Simulation summary

Al5 Rh1 W2 (space group P4/mmm, tetragonal) was studied in PET-MAD-S 1.6 (machine-learned potential), where its formation energy equals -0.14 eV atom⁻¹.
Within optB88-vdW, C3 Hf1 Zr2 (space group I4/mmm, tetragonal) (remark: doubtful: it includes the strain energy of another functional's geometry) is found to have a formation energy of -1.07 eV atom⁻¹.
Within optB86b-vdW, TaNbMo2 (space group P2/m) is found to have a formation energy of -0.10 eV atom⁻¹.
In1 N4 Sc1 Y2 (space group R-3m, rhombohedral) was studied in PET-MAD-S 1.6 (machine-learned potential), where its formation energy equals -1.53 eV atom⁻¹.